Simulation summary

* La₄Y₂O₉ [P1], N-for-O substitution (site 8 of 9), substituted fraction x = 1/18: HSE06 computed width of the largest electronic gap close to E_F 2.741 eV, computed HOMO-LUMO energy gap ΔE_HL 2.028 eV, total spin moment m_s of the cell 1 μ_B, largest single-site spin moment (m_max) 0.747 μ_B